Cd1 Mg4 S6 Zn1 [C2/m] / DFT (PBEsol) / average S-site bond length (6 nearest neighbors): 2.600 Å
Cd1 Pb1 S4 Sn2 [C2/m] / DFT (r2SCAN) / average S-site bond length (6 nearest neighbors): 2.909 Å